Calculated properties

Crystal  Space group  Case  Theory  Remark  Result
cubic ordered Mg0.75Zn0.25Se  P-43m  -  Boltzmann equation in r²SCAN+rVV10  -  wave-like tunneling fraction of the lattice thermal conductivity at 300 K from the Boltzmann transport equation with r2SCAN 1.02 %; highest-to-lowest directional ratio of lattice thermal conductivity κl at 300 K obtained by solving the BTE with r2SCAN force constants 1.00; lowest directional κL at 300 K (r2SCAN, phonon BTE) 15.57 W m-1 K-1; average phonon linewidth-to-frequency ratio at 300 K from the Boltzmann transport equation with r2SCAN 0.72 %; average lattice thermal conductivity at 300 K (r2SCAN+rVV10) 15.57 W m-1 K-1
(111) tetragonal intermetallic RuAl3 surface  P42/mnm  -  r2SCAN  -  E_surf 1.70 J m⁻²
monoclinic YSbSe3  P21/m  bands: r2scan, direction: fastest, kelvin: 300, field: 100, length: 50  Monte Carlo on r²SCAN's valleys  -  peak electron drift velocity 0.86 10⁷ cm/s; field E at which electron vd reaches 90% of v_max 110 kV/cm; electron peak-velocity field 150 kV/cm; relative decrease in electron velocity between the peak-velocity field and twice that field 22 %; electron drift velocity vd at E = 100 kV/cm 0.72 10⁷ cm/s; ensemble-averaged electron energy at a field strength of 100 kV/cm 0.091 eV
MoAl4  Cm  -  PBEsol  -  volume 15.8 Å³ per atom
tetragonal indium tin telluride (In2SnTe)  I-42d  temperature: 300  Boltzmann equation in the hybrid HSE06  k-mesh untested  average κL at 300 K (HSE06, BTE) 4.03 W m-1 K-1; κL along the lowest-κ direction at 300 K (HSE06, BTE) 3.78 W m-1 K-1; ratio of maximum to minimum directional lattice thermal conductivity at 300 K from the Boltzmann transport equation with HSE06 1.10
monoclinic Zr4AsTe5  C2/m  -  r2SCAN  -  crystallographic density Dx 6.27 g/cm³; energy above the lowest-energy combination of other phases 60 meV atom⁻¹; cohesive energy per atom 4.77 eV atom⁻¹; Fermi-level density of states 0.38 per eV per atom
monoclinic hafnium vanadium oxide (HfV2O6)  C2/m  -  Meep, on r²SCAN+U with the gap of HSE06  -  wire-grid polarisation extinction ratio for 365 nm light 2.2 dB; wire-grid polarizer transmittance at 365 nm 90 %
rhombohedral Sc3SbTe2  R-3m  -  r²SCAN+rVV10  -  energy width of the hyperbolic regime 0.00 eV; C* value in CIELAB colour space 7; perceptual lightness L* 62; redness (a*) 6; CIELAB b* -3; lowest plasma energy ħω_p over all polarisations 3.16 eV
orthorhombic ordered Cd0.8Zn0.2O  Cmc21  temperature: 300  r2SCAN  -  phonon thermal conductivity along the c axis at 300 K from r2SCAN Boltzmann transport calculations 7.08 W m-1 K-1
BaTiOF4  Pbcm  -  HSE06, of the electrons alone, at long wavelengths  -  double refraction 0.167; optical index n 1.675
NaAlPH  P63mc  -  r²SCAN+rVV10  -  K0 45 GPa
NiAs-type ScTe  P63/mmc  -  Ziman's formula (on r²SCAN's electron-phonon coupling, with PBEsol's spin-orbit correction)  -  phonon-limited temperature coefficient of resistivity α (300 K) 0.359 % per K